Relaxed structures from a DFT study of Al on Zr's site next to a vacancy of O in ZrO2 (P21/c); on the O site with 3 Zr at a mean 2.09 Å

They can include metastable forms, forms that only their symmetry keeps from distorting, and reference structures, such as a clean host or a free molecule. Many lattices were held, and may come from another functional. Learned potentials proposed many of the starting structures, and made any amorphous part.

A supercell with the defect (1 Al, 95 O and 47 Zr atoms, net moment 1 μB), relaxed in HSE06:
143
Lattice="-4.2917 -10.4497 -5.2508 4.2917 -10.4497 5.2508 -11.1685 5.2249 5.2802" pbc="T T T"
Zr -3.417 -10.283 -3.796
O -4.943 -9.124 -2.81
O -4.491 -6.575 -2.495
O -4.506 -11.795 -2.439
O -2.625 -9.556 -1.859
O -2.601 -14.772 -1.837
O -7.76 -9.547 -1.845
O -2.599 -4.271 -1.849
Zr -6.056 -10.671 -1.514
Zr -6.068 -5.473 -1.517
Zr -3.803 -13.292 -1.076
Zr -8.967 -8.067 -1.088
Zr -3.797 -8.075 -1.118
O -2.094 -17.383 -0.79
O -2.098 -12.163 -0.771
O -7.253 -12.15 -0.779
O -12.441 -6.901 -0.753
O -7.265 -6.94 -0.768
O -2.109 -6.923 -0.779
O -5.371 -14.412 -0.106
O -0.208 -14.412 -0.125
O -10.532 -9.168 -0.109
O -5.365 -9.18 -0.138
O -0.231 -9.177 -0.13
O -10.539 -3.956 -0.105
O -5.394 -3.974 -0.114
O -0.249 -3.988 -0.112
O -10.084 -6.497 0.143
O -4.928 -6.501 0.142
O -4.926 -11.722 0.162
O -3.032 -13.974 0.802
O -8.185 -8.753 0.792
O -3.031 -8.75 0.784
O -13.385 -3.518 0.802
O -8.199 -3.52 0.803
O -3.045 -3.507 0.751
Zr -1.343 -18.074 1.089
Zr -6.493 -12.835 1.123
Zr -1.329 -12.84 1.11
Zr -11.656 -7.617 1.121
Zr -6.489 -7.614 1.119
Zr -1.327 -7.622 1.107
Zr -11.663 -2.386 1.122
Zr -6.506 -2.383 1.127
Zr -1.323 -2.433 1.176
Zr -4.245 -15.458 1.537
Zr 0.914 -15.449 1.521
Zr -9.393 -10.223 1.548
Zr -4.236 -10.227 1.536
Zr 0.925 -10.233 1.544
Zr -9.405 -5.005 1.546
Zr -4.235 -5.004 1.536
Zr 0.921 -5.005 1.518
Zr -4.233 0.211 1.527
O -2.535 -16.603 1.846
O -2.532 -6.133 1.848
O -7.703 -0.888 1.849
O -2.531 -0.914 1.809
O -7.692 -11.353 1.868
O -2.525 -11.353 1.853
O -12.851 -6.131 1.864
O -7.702 -6.146 1.871
O -0.67 -14.353 2.501
O -5.804 -14.331 2.515
O -10.956 -9.104 2.525
O -5.799 -9.105 2.512
O -0.611 -9.127 2.512
O -10.967 -3.874 2.522
O -5.8 -3.878 2.505
O -0.642 -3.903 2.528
O -5.805 1.344 2.51
O -5.359 -17.017 2.766
O -10.503 -11.783 2.765
O -5.356 -11.788 2.782
O -0.188 -11.804 2.777
O -10.517 -6.559 2.782
O -5.362 -6.56 2.784
O -0.201 -6.586 2.757
O -10.528 -1.321 2.78
O -5.367 -1.334 2.756
O -3.477 -14.784 3.425
O -8.603 -14.733 3.395
O -8.614 -9.519 3.436
O -3.464 -9.54 3.422
O 1.777 -9.539 3.418
O -8.623 -4.307 3.416
O -3.454 -4.305 3.403
O -8.646 0.936 3.432
Zr -6.925 -15.898 3.746
Zr -12.062 -10.671 3.749
Zr -1.769 -10.677 3.743
Zr -1.758 -5.465 3.741
Zr -12.093 -5.441 3.75
Zr -6.949 -0.188 3.73
Zr -6.92 -10.671 3.762
Zr -6.927 -5.439 3.75
Zr -12.079 -0.218 3.769
Zr 0.523 -8.092 4.146
Zr -9.83 -13.303 4.165
Zr -4.678 -13.288 4.169
Zr 0.407 -13.329 4.16
Zr -4.681 -8.066 4.177
Zr -9.82 -8.046 4.185
Zr -9.84 -2.835 4.169
Zr -4.669 -2.827 4.15
Zr -9.903 2.478 4.199
O -2.964 -12.166 4.479
O -8.13 -12.147 4.5
O -8.149 -6.875 4.55
O -2.977 -6.927 4.483
O -8.136 -1.694 4.469
O -11.362 -14.57 4.981
O -1.074 -9.193 5.129
O -6.225 -3.952 5.119
O -6.24 -9.178 5.157
O -10.941 -11.746 5.403
O -5.794 -11.723 5.408
O -0.627 -11.739 5.384
O -10.935 -6.494 5.425
O -5.795 -6.504 5.437
O -0.63 -6.502 5.386
O -10.936 -1.285 5.41
O -5.79 -1.253 5.38
O -10.958 3.794 5.53
O -3.893 -8.745 6.046
O 1.248 -8.738 6.038
O -9.046 -3.533 6.041
O -3.898 -3.512 6.034
O -9.061 -8.714 6.081
O -9.055 1.697 6.055
Zr -7.353 -2.356 6.334
Zr -7.378 -7.556 6.443
Zr -2.188 -7.62 6.36
Zr -5.117 -10.199 6.812
Zr -5.087 -5.006 6.789
O -8.561 -11.342 7.122
O -3.402 -6.141 7.111
O -8.55 -0.904 7.112
O -8.543 -6.098 7.268
O -6.694 -3.843 7.708
O -6.673 -9.032 7.794
O -6.281 -6.398 8.125
Al -7.702 -5.063 8.643
